TM gives Ag4Zn4Al3GaTe12 (space group #1) (remark: doubtful: it includes the strain energy of another functional's geometry) a ΔH_mix relative to AgZnGaTe3 (Cm) and AgZnAlTe3 (Cm) of 0.146 meV atom⁻¹.